Simulation summary

Task: estimate the r2SCAN meta-GGA result for Au4Sn3 in I-43d.
Answer: nearest-neighbour bond length d(Au–Sn) 2.90 Å

Q: What does r2SCAN meta-GGA give for HoCuW2O8 in P2/c?
A: The splitting of the top two valence bands is 0.15 eV.